Computed values

compound & case & method & remark & molecular adsorption energy (negative if bound) [eV] \\
\hline
bare TiN(100) & tricarbonyl(2,3-dimethylbutadiene)ruthenium adsorbed, 1.16 nm² cell & optB88-vdW//r²SCAN+rVV10 & not checked against measurements & -1.52 \\
a-SiO₂ slab with 4.1 surface OH per nm² & Mo(CO)6 adsorbed on a full inhibitor layer of butanoic acid (bound by nPrCOOH + OH* → C4H7O2* + H2O; 3.4 per nm²), less one molecule per cell,, 1.45 nm² cell & HSE06-D3(BJ)//r²SCAN+rVV10 & not checked against measurements; one patch of a glass that a learned potential made; the slab has a lower form & -0.76 \\
clean Ru(0001) surface & (ethylcyclopentadienyl)(pyrrolyl)ruthenium adsorbed on a full inhibitor layer of butanethiol (bound by BuSH → C4H9S* + ½ H2; 5.7 per nm²), 1.57 nm² cell & r²SCAN+rVV10 & not checked against measurements & -0.51 \\
amorphous Si3N4 with 4.3 NH2 and 4.3 NH per nm² & tetrakis(dimethylamido)hafnium adsorbed on a full inhibitor layer of trichloro(propyl)silane (bound by Si(nPr)Cl3 + H* → SiC3H7Cl2* + HCl; 2.6 per nm²), less one molecule per cell,, 1.16 nm² cell & rev-vdW-DF2//r²SCAN+rVV10 & not checked against measurements; a better pose may have been missed; one patch of a glass that a learned potential made; the slab has a lower form & -0.56 \\